DFT results

* trigonal IrPt2Al2 [P-3m1, #164], at p = 5 GPa: GGA-PBEsol lowest optical phonon at the zone centre (negative if imaginary) 126.5 cm⁻¹